DFT results

r²SCAN gives chalcopyrite ZnSiP2 (at 10 GPa) an average volume per atom of 17 A^3/atom.

r2SCAN+D3(BJ)-ATM gives Sn3Si5GeC3 [No. 8] (+3% biaxial strain in the (001) plane) a theoretical E_gap of 0.0 eV.

PET-OMat-S (machine-learned potential) gives Au2HgSiS4 [I-42m] (remark: without LO-TO splitting) a top zone-centre optical mode of 454 cm⁻¹.

PBEsol+DMFT gives Ti2Si3C5 [R3m] a theoretical E_gap of 1.1 eV.